Compound & Symmetry & Method & Bulk modulus K [GPa] \\
\hline
Y2ScInN4 & C2/m & GGA-PBEsol & 179 \\